Simulation summary

r²SCAN run on MnNiPdAl (space group F4̄3m) finished: reflectivity for light of wavelength 450 nm = 45 %, reflectivity for light of wavelength 550 nm = 45 %, reflectivity for light of wavelength 633 nm = 47 %, reflectivity for light of wavelength 650 nm = 47 %